hexagonal La2O3 (space group #164), Si_La-Y_La, charge 0, spin 1/2, about Cs symmetry, nucleus: La with 7 O at 2.35 to 2.75 Å, 6.64 Å from the atom with the most spin, mean of 2 alike / r2SCAN on HSE06 geometries (remark: this charge is never the stable one; the isotropic part lacks core polarization) / isotropic HFCC for lanthanum-139 12.9 MHz / anisotropic ¹³⁹La hyperfine coupling constant b (A∥ = a + 2b) -0.23 MHz
an isolated pair of neutral Cr and Y atoms, lowest electronic state found, head-on collision, by centre-of-mass energy / scalar-relativistic CCSD(T) (remark: not checked against measurements; less sure, as one determinant describes the pair poorly) / minimum approach distance at an energy of 3 eV 1.697 angstrom
rutile-phase TiO2 containing 1 W in place of Ti and 2 N in place of O per 16 formula units, lowest-energy arrangement found, fully relaxed cell, space group Fmm2, axes of the ideal rutile cell with a ≤ b / r2SCAN+rVV10 (remark: this method missed its lab check; the cell is polar, so this may be a frozen ferroelectric's response; undoped rutile TiO2 comes out much too soft) / a-axis soft-mode frequency 23 cm-1 / ω_soft (E ∥ b) 23 cm-1 / soft-mode frequency ωs in the c direction 76 cm-1 / soft-mode share of the a-axis lattice permittivity 0.81 / soft-mode fraction of the ionic dielectric constant along b 0.81 / fractional soft-mode contribution to ε_ion along c 0.35
otherwise H-saturated 3C-SiC(001)-2×1 slab, reaction SiHCl(g) → SiHCl* (addition to dangling bonds; one Si atom bonds to the bare site) at a bare Si atom, H* on an Si next to the site, 1.52 nm² cell / r2SCAN+rVV10 / ZPE contribution to the overall reaction energy, from the separated reactants to the product 0.09 eV
Ni3Si (space group #221), Al solute, chemical-potential range limited by precipitation of the pure elements or by vacancies forming spontaneously, without other compounds as competing phases / optB86b-vdW on r2SCAN geometries (remark: the same calculation in r2SCAN missed its lab check; this route is in doubt) / equilibrium Ea for Ni-vacancy-assisted diffusion from the ground-state site, Ni-rich 3.75 eV / equilibrium activation energy Q for diffusion via Ni vacancies in the Si-rich limit, measured from its lowest-energy site 1.81 eV
bare TiN(100) slab, one impact of a neutral 50 eV Ar atom, 0 K slab, normal-incidence trajectory whose line lies 1.08 Å from N at the top and 1.12 Å from Ti 0.2 Å under the top / r²SCAN (remark: not checked against measurements; one trajectory, not a mean) / lasting change in total energy on going from the undisturbed target and free incident particle to the relaxed target plus any departed particles at rest 4.74 eV
manganese substituted on an Mo site at the coincidence interface of tetragonal MoSi2(110) with O-terminated low (α) quartz SiO2(0001), preferred site, area per solute 1.59 nm², surface cell ratio 9:7, relative rotation 19°, residual SiO2 strain 4.4% / 4% / r²SCAN (remark: an idealized interface, with no sites tried inside the SiO2; the partner has distorted) / nearest Si neighbour distance from the Mn solute 2.51 angstrom / nearest O neighbour distance from the Mn solute 2.61 angstrom / nearest Mo neighbour distance from the Mn solute 2.69 angstrom / QTAIM charge of the Mn solute 0.65 e / Hirshfeld-partitioned magnetic moment of solute Mn 3.57 μB / Voronoi cell volume of the Mn solute 16.7 Å^3
luzonite Ga3AlAs4 (space group #215), Ti_Ga defect, atomically ordered alloy, each species in equilibrium with its pure elemental phase / rev-vdW-DF2 with HSE06 band edges (remark: not checked against measurements) / ΔHf (EF = E_VBM + Eg/2) 0.74 eV / defect charge state q (EF at midgap) 0.00 e
MoP (space group #187), Fe diffusion by exchange with a vacancy, occupying the Mo lattice site, associated with a missing Mo atom / optB86b-vdW on r2SCAN geometries (remark: the same calculation in r2SCAN missed its lab check) / activation energy for diffusion with a frozen-in vacancy concentration 3.71 eV
Ge(100)-2×1 with the dangling bond of every dimer atom saturated by one H, etch step (*Ge)2(*GeH)Ge• + HCl(g) → (*Ge)2(*GeH)GeCl + H(g) (the dangling bond taking Cl from HCl), 1.28 nm² supercell / RPBE//r2SCAN+rVV10 (remark: not checked against measurements) / initial-state adsorption energy Ead (negative for binding) 0.11 eV / reaction energy from separated reactants to separated products 1.07 eV / reaction energy from separated reactants to adsorbed products 1.13 eV / energy required to desorb the volatile reaction product -0.06 eV
Cd-doped wurtzite ZnS with Cd on 50% of cation sites, fully relaxed, single Zn24Cd24S48 SQS / r2SCAN+rVV10 / average Z*_Born(Zn) for directions perpendicular to c 1.99 e / average Born effective charge of Zn, ∥ c 2.08 e / average Z*_Born(Cd) for directions perpendicular to c 2.09 e / average Born effective charge of Cd, ∥ c 2.18 e / average Z*_Born(S) for directions perpendicular to c -2.04 e / average Born effective charge of S, ∥ c -2.13 e
SiO2/Si(110), O atom (bonded to 2 Si at 1.63 to 1.65 Å with an angle of 124°; 2.6 Å from the defect's centre; 5.9 Å into the amorphous SiO2 from the interface) at an O vacancy (charge 0; 3.4 Å into the amorphous SiO2 from the interface) in a stack / PBEsol ΔSCF on HSE06 geometries (remark: atoms' shifts narrowly missed their lab check; one small model of the interface) / ΔEB(O 1s) relative to the same atom in the defect-free system -0.32 eV / initial-state component of the O 1s CLS vs. the same atom in the defect-free cell -0.03 eV / contribution of final-state screening to the oxygen 1s XPS shift compared with the same atom without the defect -0.29 eV
a-In-Ga-O (cation ratio In:Ga = 2:1), O atom (bonded to 3 In and 1 Ga at 2.01 to 2.22 Å), sample 8, generated by quenching, no defect introduced / r²SCAN (remark: such values missed their lab check; a learned potential made the glass) / C_Q(¹⁷O) -2.06 MHz / η (EFG) 0.60
reaction SiH3N(CH3)2* → N(CH3)2* + SiH3* on Ni-terminated δ-Ni2Si(100) (axes b < a < c) precovered with 22.9 Ni per nm², 1.05 nm² surface supercell / harmonic transition-state theory on RPBE//rev-vdW-DF2 (remark: a pose with a barely broken bond is lower; an adsorbed state may be short-lived; it may split as it lands; may be too fast, as any rise to the separated fragments isn't counted) / lg(k_fwd/s⁻¹) at 200 °C 1.0 / lg(k_fwd/s⁻¹) at 300 °C 3.1 / lg(k_fwd/s⁻¹) at 400 °C 4.5
Si4O5N2 in the amorphous state, reaction Si-O + HCl → Si-Cl + H-O of one molecule with one Si-O bond, one representative Si–O–Si bridge (angle 167°, bond to be broken 1.61 Å), attacked Si linked to 2 O and 2 N, leaving O to 2 Si, molecule alongside but not yet reacted / r2SCAN+rVV10 (remark: a learned potential made the glass) / internuclear distance r between the attacked silicon and the leaving oxygen 1.61 angstrom / internuclear distance r between the attacked silicon and the chlorine of the attacking molecule 3.14 angstrom / separation of the migrating hydrogen from the molecule-derived chlorine 1.29 angstrom / internuclear distance r from the migrating H to the leaving-group O 4.09 angstrom
a-In-Zn-O (cation ratio In:Zn = 1:5), Zn atom (bonded to 4 O at 1.95 to 2.01 Å), sample 4, generated by quenching, no defect introduced / r²SCAN (remark: such values missed their lab check; a learned potential made the glass) / ⁶⁷Zn quadrupolar coupling constant C_Q 15.5 MHz / η (EFG) 0.74
initially bare β-Si3N4(10-10), after adsorbing 9.1 H per nm², 1.32 nm² cell / r2SCAN+rVV10 (remark: a rebuilt layer, which a real surface needn't reach; from a provisional projection) / avg. ICOHP (N–Si back bonds, intact), before modification, surface N binding 1 added H -10.63 eV / final-state average ICOHP of the unbroken back bonds to Si of surface N atoms having 1 added H neighbours -8.35 eV
wurtzite GaN (space group #186), Ca_Ga-Vac_N, charge +1, spin 1/2, about Cs symmetry, nucleus: Ga with 3 N at 1.88 to 1.89 Å, 3.61 Å from the atom with the most spin / r2SCAN on HSE06 geometries (remark: rough, as it's sensitive to the k-mesh; the isotropic part lacks core polarization; in a test radical the isotropic part was over 25% off the all-electron value) / isotropic hf interaction constant a of ⁶⁹Ga -5.65 MHz / ⁶⁹Ga anisotropic hyperfine parameter b (A∥ = a + 2b) 22.0 MHz
aluminum substituting for zirconium near the interface of amorphous ZrO2 on amorphous Al2O3, z = 4.7 Å into a-ZrO2 (z = 0 at interface 1), bonding neighbors: 6 O / HSE (remark: one site in one model; a metastable level; the glass itself may hold the carrier; this method missed its lab check) / defect level (0/-1) above EV of a-ZrO2 0.84 eV / thermodynamic transition level (0/-1), energy below the conduction band minimum of amorphous ZrO2 4.23 eV / defect level (0/-1) above EV of a-Al2O3 0.86 eV / thermodynamic transition level (0/-1), energy below the conduction band minimum of amorphous Al2O3 4.57 eV
O vacancy near the Al2O3/Ga-terminated GaAs(001) interface, 5.9 Å into the amorphous Al2O3 from interface 2, the lower cation-terminated (001) face of GaAs against Al2O3, at a site bonded to 3 Al / r²SCAN (remark: one site in one model; one charge is only metastable; the glass itself may hold the carrier; includes a wider rearrangement of the stack; a lower structure may be missing; the same calculation in HSE06 missed its lab check) / defect transition level (+2/0) above EV of GaAs 1.35 eV
bare, unpassivated (101) surface of the anatase polymorph of TiO2, surface Ti atom (bonded to 5 O, and to Cl of the adsorbate; 0.8 Å below the adsorbate-free surface's top heavy atom; one of 3 alike) beside intact adsorbed HfCl4, adsorbed at an areal density of 0.86/nm² / r2SCAN ΔSCF on r2SCAN+rVV10 geometries (remark: its lab check passed, but had no case like this; its calibration, in a metal, may not carry over; less sure, as electrons probably drifted into a level that the hole pulls down; less sure for a transition metal in a compound) / Ti 2p3/2 binding energy (referenced to the vacuum level of the adsorbate-free surface, calibrated to one measured line) 463.38 eV
α-cristobalite SiO2(101) with 4.9 NH2 per nm², etch step (*O)2SiF2 + HF(g) → (*O)SiF3 + *OH (HF breaking the Si-O back bond, with a neighbouring group of the surface as the proton's relay; once the site has reacted with 1 HF), 1.63 nm² supercell / HSE06-D3(BJ)//r2SCAN+rVV10 with a ωB97M-V cluster correction (remark: not checked against measurements; the surface is metastable, as it has a lower form) / initial-state adsorption energy Ead (negative for binding) -0.55 eV / reaction energy from separated reactants to product -0.43 eV
dissociation of adsorbed NH2NH into adsorbed NH2N and H on Rh(100) / r2SCAN+rVV10//rev-vdW-DF2 (remark: the same calculation in rev-vdW-DF2 missed its lab check) / ETS − EIS, with the adsorbed reactant as initial state 1.15 eV
Al/Ag(111) (single adatom, B step, triangular microfacet) / RPBE (remark: the same calculation in r2SCAN+rVV10 missed its lab check on barriers; the adatom is metastable, as it's lower once it enters or rearranges the surface) / Ea for hopping on the upper terrace 0.024 eV / diffusion barrier for hopping along the lower step edge 0.220 eV / interlayer hopping barrier Ea, upper step edge → lower terrace 0.335 eV / Ehrlich–Schwoebel barrier for hopping (step-descent saddle energy minus terrace saddle energy) 0.311 eV / exchange barrier for interlayer transport down the step, measured from the upper-edge site 0.010 eV / ESB for descent by exchange (descent transition state relative to terrace transition state) -0.014 eV